Relaxed structures from a DFT study of C on O's site next to interstitial K in SiO2 (P3221)

They can include metastable forms and reference structures, such as a clean host or a free molecule. Learned potentials proposed many of the starting structures, and made any amorphous part.

A periodic cell (CKO95Si48, charge +1, net moment 2 μB), relaxed in HSE06:
145
Lattice="-12.4556 4.3147 0 -2.4911 -12.9442 0 7.4733 4.3147 10.9336" pbc="T T T"
Si -1.172 -2.077 0.018
Si -11.282 -2.278 0.238
O -4.717 -10.514 0.578
O -7.123 -6.168 0.587
O -2.249 -6.103 0.593
O -4.695 -1.848 0.655
O -7.226 2.511 0.725
O -12.215 2.59 0.71
C -12.012 -6.089 0.755
O -9.445 -7.241 1.024
O -7.265 -2.253 1.007
O -9.898 -2.043 1.005
O -9.735 1.773 1.047
O -4.675 -6.784 1.145
O -4.715 1.801 1.082
O -2.219 -10.979 1.208
O -2.214 -2.536 1.159
O -12.397 -2.794 1.322
Si -3.727 -10.875 1.79
Si -6.126 -6.547 1.8
Si -3.659 -2.271 1.816
Si -11.116 2.131 1.796
Si -6.12 2.077 1.813
Si -10.697 -6.712 1.858
Si -1.367 -6.523 1.856
Si -8.575 -2.152 1.908
O -6.586 -7.9 2.537
O -1.637 0.689 2.51
O -4.134 -3.62 2.561
O 0.828 -3.486 2.585
O -6.551 0.729 2.574
O -11.412 -7.85 2.736
O -2.057 -7.722 2.718
O -1.103 -5.278 2.819
O -8.6 -3.501 2.784
O -10.891 3.342 2.84
O -3.804 -9.682 2.885
O -10.211 -5.529 2.868
O -6.074 -5.348 2.879
O -3.556 -1.079 2.896
O -8.544 -0.903 2.917
O -5.975 3.252 2.902
K -0.089 -9.137 3.2
Si -7.51 -8.632 3.637
Si -5.141 -4.272 3.639
Si -0.079 -4.319 3.614
Si -2.57 -0.035 3.62
Si -3.008 -8.586 3.73
Si -9.524 -4.355 3.75
Si -7.553 0.117 3.674
Si -10.034 4.4 3.68
O -10.727 -3.422 4.345
O -6.048 -3.124 4.308
O 1.416 1.225 4.264
O -8.444 1.28 4.342
O -8.447 -7.552 4.376
O -3.461 1.061 4.383
O -3.963 -7.571 4.497
O 0.912 -5.221 4.511
O -0.986 -3.354 4.516
O -1.625 -0.797 4.681
O -4.103 3.578 4.738
O -2.039 -9.369 4.798
O -4.311 -4.999 4.82
O -6.705 -0.637 4.818
O -9.242 3.723 4.896
O -8.718 -5.011 4.961
Si 1.385 -6.496 5.359
Si -3.823 -6.343 5.549
Si -1.18 -2.103 5.509
Si -6.188 -2.015 5.471
Si -3.681 2.215 5.48
Si 1.086 2.233 5.493
Si -8.64 2.365 5.516
Si -8.612 -6.504 5.581
O -2.287 -6.159 6.006
O -9.749 -1.822 6.186
O -4.764 -1.771 6.182
O 0.234 -1.777 6.209
O 2.504 2.615 6.168
O -7.239 2.674 6.242
O 0.185 -6.974 6.325
O -2.324 2.505 6.297
O -7.467 6.089 6.381
O -7.335 -6.52 6.531
O -4.808 1.739 6.524
O -7.244 -2.529 6.578
O -2.286 -2.5 6.615
O 2.764 -2.497 6.601
O 0.096 1.625 6.59
O -4.72 -6.738 6.819
Si -1.194 -6.634 7.099
Si 3.641 2.067 7.201
Si -8.664 -2.285 7.292
Si -3.725 -2.278 7.306
Si 1.327 -2.28 7.282
Si -6.172 2.083 7.298
Si -1.264 1.996 7.393
Si -6.137 -6.698 7.578
O -1.722 -7.969 7.818
O 0.921 -3.724 7.862
O 3.151 0.703 7.901
O 3.315 -7.972 7.986
O -4.255 -3.649 7.977
O -6.725 0.726 7.963
O -1.773 0.675 8.149
O -0.976 -5.487 8.21
O 3.905 3.184 8.324
O 3.905 -5.438 8.401
O -5.914 3.187 8.44
O -3.871 4.874 8.392
O -3.611 -1.168 8.474
O 1.395 -1.172 8.455
O -0.999 3.159 8.472
O -6.124 -5.438 8.579
Si -0.044 -4.404 8.951
Si -0.049 4.328 9.046
Si 2.357 -8.69 9.067
Si -7.644 0.018 9.079
Si 2.307 -0.001 9.085
Si -5.129 -4.315 9.162
Si -2.677 -0.102 9.231
Si -5.021 4.201 9.309
O -0.949 -3.241 9.6
O 1.39 -7.607 9.758
O 3.849 -3.208 9.778
O 1.38 1.098 9.81
O -0.961 5.431 9.786
O -6.066 -3.206 9.872
O -5.982 5.351 9.89
O -3.633 0.928 10.021
O 0.827 -5.081 10.121
O 1.017 3.701 10.081
O -4.121 -4.986 10.233
O 3.304 -0.657 10.175
O -6.688 -0.648 10.201
O 5.759 3.545 10.188
O -1.732 -0.844 10.312
O -4.31 3.42 10.53
Si -1.053 -2.211 10.824
Si 1.304 -6.432 10.852
Si -6.182 -1.993 10.926
Si 3.769 -2.029 10.871
Si 1.356 2.33 10.855
Si -1.153 6.571 10.911

A periodic cell (CKO95Si48, net moment 1 μB), relaxed in HSE06:
145
Lattice="-12.4556 4.3147 0 -2.4911 -12.9442 0 7.4733 4.3147 10.9336" pbc="T T T"
Si -3.756 -6.445 0.098
Si -1.201 -2.077 0.077
O -4.799 -10.698 0.438
O -7.244 2.512 0.649
O -7.278 -6.055 0.724
O -9.753 -1.824 0.712
O -4.776 -1.795 0.721
O -2.352 -11.463 0.846
O -12.35 -6.171 0.82
O -2.348 -6.212 0.831
Si -1.375 0.942 0.814
O -12.234 2.44 0.811
O -12.26 -2.536 1.035
O -9.787 -6.721 1.065
O -7.259 -2.553 1.112
O -2.304 -2.621 1.138
O -9.709 1.793 1.102
O -4.774 1.845 1.105
O -4.839 -6.966 1.2
Si -8.681 -2.291 1.822
Si -3.731 -2.321 1.832
Si -6.225 2.04 1.796
Si -11.182 -6.569 1.857
Si -6.269 -6.572 1.855
Si -1.166 -6.61 1.856
Si -11.094 2.038 1.877
O -1.77 0.552 2.334
O -11.499 -7.991 2.533
O -6.806 -7.937 2.546
O -9.157 -3.652 2.541
O -4.252 -3.686 2.499
O -6.672 0.663 2.496
O -1.536 -7.97 2.636
O -11.517 0.66 2.591
K -4.623 -9.459 2.746
O -0.995 -5.408 2.918
O -8.535 -1.131 2.934
O -6.15 3.184 2.934
O -6.082 -5.473 3.009
O -11.056 -5.402 2.966
O -3.591 -1.198 2.991
O 1.512 -1.097 2.956
Si -2.609 -0.058 3.572
Si -7.585 -0.04 3.635
Si -7.742 -8.655 3.667
Si -5.116 -4.365 3.675
Si -10.101 -4.314 3.676
Si -0.074 -4.312 3.654
Si -9.991 4.325 3.663
O -2.561 -10.061 4.045
Si -2.058 -8.545 4.065
O -1.022 -3.18 4.298
O -3.475 1.123 4.265
O 1.6 1.152 4.314
O -8.644 -7.57 4.406
O -6.033 -3.277 4.417
O -10.976 -3.162 4.379
O -8.498 1.055 4.371
O -3.298 -7.541 4.453
O -4.112 -5.046 4.732
O -6.627 -0.742 4.727
O -1.608 -0.661 4.673
O -4.236 3.557 4.696
O -9.175 -5.03 4.786
O 0.793 -4.99 4.821
O -9.079 3.578 4.766
O -0.94 -8.834 5.19
Si 1.255 2.418 5.31
Si -1.133 -2.014 5.408
Si -3.727 2.208 5.448
Si -8.702 -6.386 5.513
Si -3.588 -6.355 5.509
Si 1.327 -6.338 5.511
Si -6.164 -2.082 5.49
Si -8.645 2.218 5.48
O -7.222 -6.152 6.117
O 0.279 -1.759 6.133
O -4.744 -1.796 6.191
O -9.683 -1.716 6.155
O 2.678 2.244 6.231
O -7.239 2.479 6.217
O -2.359 2.576 6.184
O -2.206 -6.018 6.256
O -2.214 -2.446 6.517
O -4.796 1.691 6.531
O 0.195 1.944 6.479
O -4.717 -6.839 6.555
O 2.732 -2.558 6.588
O -7.236 -2.519 6.614
O 0.313 -6.746 6.694
O -7.209 6.113 6.681
Si -6.143 -6.553 7.247
Si -1.195 2.119 7.216
Si -8.67 -2.233 7.292
Si -3.621 -2.238 7.261
Si 1.313 -2.24 7.273
Si -6.163 2.039 7.324
Si 3.765 1.971 7.327
Si -1.141 -6.546 7.354
O -4.014 -3.65 7.933
O -1.659 0.73 7.912
O -1.657 -7.908 8.03
O 3.2 -7.893 7.964
O 0.779 -3.589 7.978
O -4.126 5.062 8.016
O -6.649 0.719 8.107
O 3.459 0.614 8.164
O -6.003 -5.343 8.306
O 3.937 -5.421 8.436
O -3.498 -1.092 8.391
O 1.462 -1.1 8.402
O -5.963 3.238 8.381
O -1.082 3.242 8.376
O 3.885 3.169 8.427
O -1.066 -5.396 8.491
Si -5.018 -4.289 9.019
Si -2.58 0.062 9.049
Si 2.208 -8.557 9.065
Si -0.145 -4.244 9.119
Si -0.129 4.314 9.097
Si -5.075 4.366 9.114
Si -7.611 -0.005 9.177
Si 2.392 -0.033 9.171
O 1.108 -7.467 9.595
O -5.904 -3.1 9.637
O -3.539 1.163 9.735
O -1.075 -3.123 9.802
O 1.437 1.094 9.817
O -1.086 5.415 9.787
O -6.024 5.479 9.809
O 3.866 -3.251 9.884
O -4.185 -5.007 10.196
O -1.643 -0.588 10.194
O 0.774 3.606 10.235
O -4.162 3.672 10.249
O 0.796 -4.91 10.264
O -6.716 -0.707 10.321
O 3.195 -0.764 10.375
C 5.735 3.923 10.524
Si 1.154 -6.385 10.788
Si -6.191 -2.122 10.883
Si -1.221 -1.963 10.911
Si 1.277 2.245 10.931
Si -3.689 2.274 10.899
Si -1.204 6.572 10.894

A periodic cell (CKO95Si48, charge -1), relaxed in HSE06:
145
Lattice="-12.4556 4.3147 0 -2.4911 -12.9442 0 7.4733 4.3147 10.9336" pbc="T T T"
Si -6.182 -2.085 0
Si -3.752 -6.451 0.079
Si -1.239 -2.003 0.05
O -4.794 -10.687 0.418
O -7.286 -6.063 0.74
O -9.757 -1.812 0.71
O -4.773 -1.839 0.73
O -7.25 2.521 0.665
O -12.355 -6.16 0.814
O -2.343 -6.232 0.815
Si -1.391 0.895 0.758
O -12.248 2.414 0.811
O -2.371 -11.417 0.878
O -12.256 -2.54 1.037
O -9.796 -6.731 1.068
O -2.267 -2.71 1.137
O -7.268 -2.564 1.099
O -9.713 1.798 1.119
O -4.776 1.822 1.072
O -4.835 -6.962 1.184
Si -8.682 -2.288 1.814
Si -3.674 -2.334 1.808
Si -6.205 2.034 1.783
Si -11.197 -6.567 1.853
Si -6.255 -6.573 1.857
Si -1.168 -6.615 1.851
Si -11.12 2.039 1.871
O -1.732 0.626 2.354
O -11.517 -7.987 2.532
O -4.224 -3.677 2.522
O -9.167 -3.646 2.532
O -6.665 0.664 2.493
O -1.536 -7.972 2.638
O -6.774 -7.938 2.559
O -11.507 0.657 2.606
K -4.584 -9.51 2.696
O -1.003 -5.41 2.909
O -8.526 -1.131 2.927
O -6.114 3.176 2.925
O -6.061 -5.466 3.001
O -11.061 -5.399 2.961
O -3.541 -1.191 2.954
O 1.496 -1.098 2.959
Si -2.573 -0.041 3.541
Si -0.083 -4.313 3.647
Si -7.577 -0.04 3.63
Si -7.714 -8.664 3.669
Si -5.1 -4.355 3.677
Si -10.099 -4.317 3.673
Si -10.007 4.323 3.661
O -2.555 -10.054 4.072
Si -2.056 -8.538 4.072
O -1.033 -3.188 4.3
O -3.471 1.103 4.276
O 1.598 1.151 4.33
O -8.625 -7.585 4.408
O -6.032 -3.277 4.416
O -10.965 -3.169 4.391
O -8.49 1.054 4.369
O -3.293 -7.53 4.45
O -6.623 -0.744 4.724
O -1.592 -0.657 4.664
O -4.211 3.548 4.7
O -9.159 -5.046 4.76
O -4.12 -5.044 4.754
O 0.776 -5 4.813
O -9.083 3.574 4.755
O -0.932 -8.82 5.194
Si 1.264 2.427 5.321
Si -1.14 -2.012 5.399
Si -3.716 2.192 5.449
Si -8.696 -6.394 5.51
Si -3.592 -6.358 5.519
Si 1.328 -6.335 5.515
Si -6.177 -2.087 5.493
Si -8.646 2.218 5.475
O -7.218 -6.157 6.114
O 0.27 -1.773 6.136
O -9.686 -1.681 6.144
O -4.763 -1.8 6.21
O 2.688 2.259 6.229
O -7.243 2.486 6.214
O -2.354 2.556 6.2
O -2.215 -6.021 6.273
O -2.228 -2.438 6.507
O -4.8 1.695 6.529
O 0.209 1.955 6.498
O -4.722 -6.862 6.553
O 2.728 -2.561 6.578
O -7.259 -2.527 6.599
O 0.304 -6.739 6.687
O -7.212 6.11 6.667
Si -1.184 2.119 7.231
Si -6.145 -6.557 7.251
Si -8.697 -2.254 7.287
Si -3.626 -2.234 7.267
Si 1.311 -2.248 7.272
Si -6.166 2.046 7.323
Si 3.772 1.997 7.338
Si -1.138 -6.544 7.365
O 3.141 -7.906 7.901
O -1.634 0.728 7.934
O -1.66 -7.904 8.042
O -4.005 -3.64 7.956
O 0.784 -3.593 7.987
O -4.13 5.062 8.022
O 3.453 0.616 8.144
O -6.657 0.721 8.095
O -5.984 -5.339 8.29
O 3.939 -5.435 8.426
O -3.491 -1.079 8.387
O 1.465 -1.103 8.394
O -5.966 3.242 8.381
O -1.079 3.245 8.389
O 3.89 3.173 8.435
O -1.07 -5.387 8.495
Si -5.023 -4.285 9.031
Si 2.25 -8.574 9.125
Si -0.141 -4.246 9.132
Si -2.574 0.066 9.059
Si -0.121 4.312 9.114
Si -5.1 4.39 9.125
Si -7.614 -0.018 9.165
Si 2.398 -0.031 9.158
O 1.117 -7.419 9.524
O -5.901 -3.097 9.651
O -3.534 1.172 9.735
O -1.074 -3.113 9.798
O 1.432 1.082 9.81
O -1.078 5.405 9.813
O -6.043 5.496 9.8
O 3.862 -3.258 9.866
O -4.187 -5.014 10.2
O -1.651 -0.588 10.213
O 0.786 3.595 10.242
O -4.177 3.676 10.248
O 0.781 -4.902 10.288
O -6.704 -0.701 10.305
O 3.203 -0.769 10.356
C 5.711 3.933 10.539
Si 1.173 -6.4 10.76
Si -6.218 -2.124 10.897
Si -1.225 -1.968 10.921
Si -3.694 2.286 10.896
Si -1.21 6.571 10.912

A periodic cell (CKO95Si48, charge +1, net moment 2 μB), relaxed in DD-r2SCAN (41.7% exact exchange):
145
Lattice="-12.2604 4.2471 0 -2.4521 -12.7414 0 7.3562 4.2471 10.7833" pbc="T T T"
Si -1.144 -2.006 0.009
Si -11.111 -2.203 0.224
O -4.608 -10.324 0.541
O -2.195 -6.01 0.528
O -6.984 -6.059 0.552
O -4.57 -1.787 0.594
C -11.79 -5.985 0.665
O -7.06 2.502 0.657
O -11.98 2.562 0.66
O -9.707 -1.982 0.928
O -9.259 -7.147 1.011
O -7.093 -2.178 1.048
O -9.529 1.782 1.086
O -4.6 1.776 1.105
O -2.153 -10.782 1.229
O -4.577 -6.671 1.159
O -2.139 -2.491 1.166
O -12.186 -2.727 1.324
Si -3.666 -10.709 1.769
Si -10.534 -6.65 1.803
Si -6.033 -6.46 1.78
Si -1.366 -6.423 1.814
Si -3.593 -2.245 1.778
Si -6.023 2.033 1.781
Si -10.94 2.081 1.775
Si -8.437 -2.13 1.877
O -1.638 0.65 2.441
O -6.51 -7.815 2.47
O -4.113 -3.59 2.471
O 0.791 -3.491 2.48
O -6.514 0.687 2.48
O -11.302 -7.783 2.616
O -2.071 -7.62 2.635
O -8.502 -3.511 2.669
O -1.16 -5.203 2.798
O -3.781 -9.561 2.891
O -10.093 -5.506 2.854
O -6.014 -5.298 2.882
O -3.521 -1.099 2.892
O 1.47 -1.011 2.875
O -8.454 -0.943 2.942
O -5.914 3.161 2.906
K -0.151 -9.059 3.072
Si -0.132 -4.235 3.545
Si -7.43 -8.49 3.593
Si -5.097 -4.189 3.583
Si -2.57 -0.014 3.571
Si -7.48 0.123 3.621
Si -9.923 4.33 3.629
Si -2.997 -8.436 3.686
Si -9.426 -4.296 3.671
O -10.62 -3.339 4.201
O -5.988 -3.021 4.205
O 1.361 1.241 4.187
O -8.361 1.3 4.248
O -8.357 -7.384 4.274
O -3.468 1.106 4.263
O -3.934 -7.399 4.416
O -1.011 -3.206 4.375
O 0.826 -5.098 4.49
O -1.647 -0.694 4.687
O -4.082 3.579 4.732
O -2.019 -9.174 4.759
O -4.266 -4.858 4.784
O -6.615 -0.564 4.779
O -9.104 3.722 4.849
O -8.645 -4.883 4.917
Si 1.35 -6.386 5.258
Si -1.162 -2.021 5.432
Si -6.084 -1.943 5.387
Si -3.622 2.209 5.406
Si 1.085 2.236 5.425
Si -8.496 2.365 5.433
Si -8.465 -6.367 5.499
Si -3.751 -6.198 5.473
O -2.21 -6.036 5.875
O -9.557 -1.813 6.023
O 2.525 2.589 6.035
O -4.648 -1.73 6.053
O 0.267 -1.738 6.085
O -7.07 2.635 6.093
O -2.232 2.461 6.152
O 0.218 -6.883 6.275
O -7.131 -6.376 6.345
O -7.281 5.99 6.381
O -7.09 -2.472 6.516
O -4.678 1.713 6.497
O -2.215 -2.466 6.556
O 2.766 -2.422 6.552
O 0.155 1.632 6.557
O -4.579 -6.614 6.769
Si -1.173 -6.542 6.993
Si 3.595 2.025 7.111
Si -8.532 -2.269 7.169
Si -3.664 -2.256 7.199
Si 1.314 -2.246 7.183
Si -6.075 2.031 7.193
Si -1.236 1.96 7.295
Si -6.019 -6.607 7.455
O -1.749 -7.867 7.666
O 0.894 -3.692 7.717
O -9.029 -3.637 7.826
O -4.231 -3.615 7.831
O -6.671 0.682 7.804
O 3.062 0.667 7.76
O -1.767 0.636 8.002
O -0.984 -5.429 8.126
O -3.856 4.752 8.201
O 3.781 -5.379 8.293
O 3.798 3.108 8.263
O -3.583 -1.18 8.383
O 1.327 -1.169 8.371
O -5.887 3.103 8.362
O -1.035 3.098 8.397
O -6.053 -5.396 8.496
Si -0.069 -4.321 8.821
Si 2.287 -8.538 8.942
Si -7.589 0.024 8.934
Si -0.098 4.286 8.917
Si -5.096 -4.237 9.031
Si 2.223 0.017 8.961
Si -2.667 -0.092 9.103
Si -4.986 4.144 9.164
O -0.957 -3.133 9.413
O 1.346 -7.421 9.582
O 3.725 -3.115 9.593
O 1.319 1.143 9.643
O -0.996 5.409 9.615
O -6.042 -3.123 9.69
O -5.913 5.328 9.698
O -3.616 0.961 9.843
O 0.779 -4.94 10.026
O 0.966 3.715 9.967
O -4.092 -4.839 10.13
O -6.645 -0.595 10.076
O 3.206 -0.597 10.068
O 5.643 3.554 10.087
O -1.735 -0.791 10.206
O -4.276 3.422 10.403
Si 1.288 -6.291 10.706
Si -1.031 -2.151 10.663
Si 3.693 -1.971 10.71
Si 1.346 2.349 10.702
Si -6.103 -1.934 10.755
Si -1.127 6.521 10.76

A periodic cell (CKO95Si48, net moment 1 μB), relaxed in DD-r2SCAN (41.7% exact exchange):
145
Lattice="-12.2604 4.2471 0 -2.4521 -12.7414 0 7.3562 4.2471 10.7833" pbc="T T T"
Si -6.081 -2.01 0.001
Si -3.7 -6.325 0.095
Si -1.163 -2.042 0.068
O -4.686 -10.494 0.416
O -7.079 2.478 0.607
O -7.118 -5.954 0.668
O -9.549 -1.799 0.66
O -4.647 -1.764 0.676
O -11.983 2.392 0.742
O -12.099 -6.059 0.763
O -2.274 -6.104 0.767
Si -1.328 0.948 0.809
O -2.272 -11.283 0.862
O -9.579 -6.625 1.099
O -12.022 -2.492 1.061
O -7.092 -2.513 1.137
O -9.497 1.754 1.134
O -4.65 1.832 1.144
O -4.731 -6.858 1.221
O -2.213 -2.578 1.165
Si -10.992 -6.489 1.835
Si -6.17 -6.477 1.831
Si -1.147 -6.529 1.822
Si -8.529 -2.279 1.796
Si -3.649 -2.294 1.811
Si -10.906 1.971 1.848
Si -6.116 1.997 1.782
O -1.75 0.552 2.303
O -4.196 -3.648 2.448
O -6.587 0.622 2.438
O -11.348 -7.91 2.459
O -1.556 -7.892 2.547
O -6.745 -7.825 2.493
O -9.033 -3.637 2.469
O -11.372 0.596 2.508
K -4.605 -9.325 2.729
O -1.018 -5.374 2.925
O -8.422 -1.153 2.929
O -6.093 3.109 2.935
O -10.904 -5.358 2.966
O -6.016 -5.401 2.992
O -3.544 -1.185 2.971
O 1.463 -1.132 2.952
Si -2.587 -0.033 3.536
Si -7.668 -8.504 3.631
Si -5.068 -4.279 3.627
Si -9.972 -4.239 3.625
Si -0.11 -4.248 3.602
Si -7.498 -0.035 3.589
Si -9.861 4.247 3.611
O -2.574 -9.895 4.034
Si -2.063 -8.399 3.99
O -1.038 -3.088 4.194
O -3.45 1.154 4.188
O 1.55 1.159 4.215
O -8.559 -7.399 4.328
O -5.98 -3.17 4.313
O -10.833 -3.059 4.267
O -8.412 1.076 4.271
O -3.271 -7.375 4.354
O -4.089 -4.916 4.715
O -6.557 -0.675 4.716
O -1.609 -0.606 4.653
O -4.215 3.547 4.683
O -8.96 3.562 4.742
O -9.059 -4.891 4.768
O 0.75 -4.861 4.794
O -0.936 -8.663 5.091
Si 1.235 2.399 5.23
Si -1.107 -1.964 5.332
Si -3.529 -6.225 5.438
Si 1.31 -6.212 5.429
Si -6.069 -2.022 5.421
Si -8.504 2.201 5.407
Si -3.67 2.204 5.391
Si -8.567 -6.247 5.451
O -7.077 -6.042 6.005
O -9.497 -1.685 6.036
O 0.319 -1.741 6.008
O -2.133 -5.915 6.141
O -4.633 -1.773 6.073
O 2.679 2.23 6.089
O -7.077 2.435 6.082
O -2.293 2.559 6.085
O 0.231 1.926 6.43
O -4.61 -6.732 6.505
O 2.736 -2.517 6.546
O -2.137 -2.419 6.464
O -4.68 1.652 6.491
O 0.344 -6.647 6.626
O -7.093 -2.483 6.563
O -7.062 6.04 6.642
Si -1.171 2.073 7.127
Si -6.047 -6.474 7.152
Si -8.54 -2.227 7.192
Si -3.555 -2.233 7.162
Si 1.298 -2.23 7.175
Si 3.701 1.93 7.226
Si -6.069 1.97 7.224
Si -1.114 -6.467 7.251
O 3.104 -7.816 7.806
O -3.978 -3.641 7.793
O 0.742 -3.577 7.834
O -1.659 0.68 7.767
O -1.654 -7.826 7.882
O -6.598 0.648 7.943
O -4.104 4.93 7.855
O 3.363 0.563 8.005
O -5.941 -5.309 8.246
O -3.467 -1.119 8.309
O 1.391 -1.12 8.323
O -5.91 3.128 8.315
O -1.088 3.147 8.317
O -1.073 -5.354 8.409
O 3.826 -5.394 8.369
O 3.762 3.091 8.351
Si 2.138 -8.431 8.94
Si -4.97 -4.225 8.903
Si -2.57 0.057 8.922
Si -0.173 -4.18 8.993
Si 2.315 -0.032 9.044
Si -0.15 4.25 8.98
Si -5.028 4.28 8.984
Si -7.539 -0.016 9.051
O 1.079 -7.322 9.472
O -5.838 -3.013 9.469
O -1.09 -3.04 9.63
O 1.388 1.121 9.646
O -3.516 1.174 9.568
O -5.964 5.401 9.646
O -1.089 5.377 9.618
O 3.763 -3.17 9.714
O -4.146 -4.884 10.105
O -1.647 -0.541 10.088
O -4.108 3.646 10.131
O 0.748 3.6 10.141
O 0.759 -4.795 10.155
O -6.636 -0.657 10.206
O 3.111 -0.716 10.262
C 5.649 3.876 10.377
Si 1.151 -6.254 10.658
Si -6.079 -2.059 10.73
Si -3.615 2.256 10.747
Si -1.192 -1.913 10.76
Si -1.169 6.494 10.752

A periodic cell (CKO95Si48, charge -1), relaxed in DD-r2SCAN (41.7% exact exchange):
145
Lattice="-12.2604 4.2471 0 -2.4521 -12.7414 0 7.3562 4.2471 10.7833" pbc="T T T"
Si -6.07 -2.027 0.003
Si -1.194 -1.966 0.037
Si -3.696 -6.331 0.074
O -4.677 -10.483 0.4
O -7.083 2.487 0.62
O -7.126 -5.96 0.685
O -9.556 -1.786 0.658
O -4.647 -1.813 0.686
O -11.989 2.366 0.734
O -2.271 -6.123 0.751
O -12.104 -6.044 0.755
Si -1.339 0.903 0.754
O -2.284 -11.243 0.888
O -9.589 -6.633 1.102
O -12.02 -2.496 1.06
O -7.105 -2.529 1.122
O -4.648 1.81 1.114
O -4.726 -6.858 1.202
O -2.173 -2.661 1.156
O -9.498 1.758 1.153
Si -11.009 -6.486 1.829
Si -6.154 -6.479 1.831
Si -1.149 -6.533 1.815
Si -8.533 -2.279 1.787
Si -3.589 -2.304 1.786
Si -10.928 1.971 1.838
Si -6.096 1.99 1.77
O -1.7 0.627 2.326
O -6.582 0.621 2.434
O -11.372 -7.905 2.455
O -1.555 -7.896 2.547
O -6.714 -7.826 2.504
O -9.047 -3.634 2.457
O -4.158 -3.638 2.472
O -11.363 0.591 2.518
K -4.566 -9.368 2.685
O -1.025 -5.378 2.917
O -8.413 -1.157 2.922
O -3.488 -1.174 2.929
O -6.057 3.099 2.929
O -10.911 -5.357 2.963
O -5.988 -5.395 2.983
O 1.444 -1.135 2.953
Si -2.547 -0.013 3.504
Si -7.641 -8.512 3.632
Si -5.047 -4.27 3.627
Si -9.973 -4.243 3.621
Si -0.118 -4.249 3.593
Si -7.49 -0.038 3.583
Si -9.88 4.244 3.607
Si -2.058 -8.394 3.997
O -2.567 -9.888 4.062
O -1.047 -3.094 4.192
O -3.444 1.138 4.195
O 1.547 1.155 4.236
O -8.541 -7.413 4.327
O -5.977 -3.173 4.309
O -10.825 -3.063 4.274
O -8.405 1.07 4.27
O -3.264 -7.365 4.351
O -1.595 -0.601 4.648
O -9.045 -4.905 4.743
O -4.093 -4.914 4.736
O -6.55 -0.68 4.71
O -4.191 3.542 4.688
O -8.962 3.554 4.724
O 0.736 -4.867 4.787
O -0.926 -8.65 5.093
Si 1.246 2.408 5.242
Si -1.112 -1.963 5.322
Si -8.561 -6.254 5.447
Si -3.532 -6.228 5.447
Si 1.31 -6.208 5.43
Si -6.079 -2.03 5.423
Si -8.503 2.199 5.399
Si -3.658 2.191 5.39
O -7.072 -6.046 6.001
O 0.313 -1.755 6.008
O -9.499 -1.655 6.023
O -4.649 -1.783 6.087
O 2.691 2.246 6.09
O -7.079 2.441 6.076
O -2.285 2.541 6.098
O -2.142 -5.92 6.158
O -4.614 -6.755 6.5
O -7.114 -2.494 6.547
O 2.734 -2.519 6.537
O -2.146 -2.414 6.455
O -4.681 1.655 6.489
O 0.246 1.939 6.45
O 0.336 -6.638 6.618
O -7.063 6.034 6.628
Si -1.159 2.073 7.141
Si -6.048 -6.479 7.154
Si -8.566 -2.248 7.185
Si -3.558 -2.233 7.167
Si 1.298 -2.237 7.173
Si -6.07 1.978 7.222
Si 3.71 1.956 7.238
Si -1.11 -6.466 7.262
O 3.046 -7.826 7.746
O -3.965 -3.636 7.815
O 0.749 -3.579 7.843
O -1.635 0.679 7.788
O -1.654 -7.823 7.894
O -6.603 0.651 7.928
O -4.107 4.929 7.859
O 3.359 0.568 7.987
O -5.92 -5.307 8.231
O -3.46 -1.108 8.303
O 1.395 -1.121 8.313
O -5.914 3.133 8.312
O -1.085 3.151 8.329
O 3.828 -5.403 8.354
O -1.076 -5.345 8.412
O 3.772 3.096 8.361
Si -4.974 -4.221 8.914
Si -2.564 0.059 8.93
Si 2.187 -8.446 9
Si -0.166 -4.184 9.006
Si -7.541 -0.027 9.035
Si 2.321 -0.029 9.029
Si -0.141 4.248 8.997
Si -5.052 4.303 8.992
O 1.091 -7.279 9.406
O -5.829 -3.005 9.476
O -1.086 -3.035 9.631
O 1.381 1.111 9.637
O -3.51 1.18 9.567
O -5.981 5.418 9.633
O -1.082 5.37 9.641
O 3.761 -3.173 9.692
O -4.149 -4.889 10.113
O -1.654 -0.544 10.104
O -4.123 3.649 10.128
O 0.75 -4.791 10.175
O 3.116 -0.72 10.245
O -6.627 -0.649 10.189
O 0.757 3.588 10.15
C 5.632 3.889 10.392
Si 1.173 -6.27 10.632
Si -6.102 -2.06 10.74
Si -3.622 2.266 10.743
Si -1.197 -1.918 10.77
Si -1.174 6.494 10.769
